{"compound": "BiAgRbCl6", "space_group": "C2, no. 5", "method": "r²SCAN+rVV10", "valence-band separation Ev1 − Ev2 within the VBM spin channel [eV]": 0.14}